Calculated properties

[DFT-PBEsol] CaPtGeH (space group P4/nmm): V/N = 15.7 Å³/atom